formula; functional; remark; result
Zn(0001) on AlF3(10−10) (rhombohedral trifluoride type); r²SCAN+rVV10; -; separation between the metal and substrate slabs 2.71 Å
crystalline Pd3Ir/a-HfSiO4; DFT-r2SCAN; a learned potential made the glass; "separated-electrode WF 5.184 eV; unrelaxed work of adhesion 0.722 J/m²"